DFT results

GGA-PBEsol run on monoclinic Ga4VTa3 (Cm) (remark: doubtful: the cell and its end members may not have kept one structure) finished: mixing energy relative to TaGa and VGa in the Cmcm structure = 36.20 meV per atom